Calculated properties

With GGA-PBEsol, we obtain for Mg2TeSe (Cm) an ε(0) of 7.8.
Calculations on purple gold (AuAl2) (biaxially strained by -1% in the (001) plane) with r2SCAN meta-GGA yield a resistivity–mean free path product in the basal plane of 10.26 10⁻¹⁶ Ω m², a ρλ along the c-axis of 9.661 10⁻¹⁶ Ω m², an E_strain of 1.474 meV atom⁻¹ and a mean in-plane stress σ_∥ (positive = tensile) of -1.281 GPa.
Calculations on YCo2B2 (I4/mmm) with PET-OMAD-S (machine-learned potential) (remark: without LO-TO splitting) yield a highest-frequency Γ mode without LO–TO splitting of 600 1/cm.
Calculations on zincblende Si0.5Ge0.5 (F-43m) with Tersoff (force field) yield a cell volume per atom of 21.3 A^3/atom.